Formula & System & Functional & Remark & E$_t$ − E$_v$ (+1/-1), 4H-SiC [eV] & E$_t$ − E$_v$ (-1/-2), 4H-SiC [eV] \\
\hline
Ti on Si's site with added H near the interface of nitrided SiO2 on the polar faces of 4H-SiC & 3.1 Å into the 4H-SiC from interface 1 (4H-SiC Si face (0001), SiO$_2$ nitrided) & HSE06 & one site in one model; its depth differs with its charge; not checked against measurements & 1.46 & 3.03 \\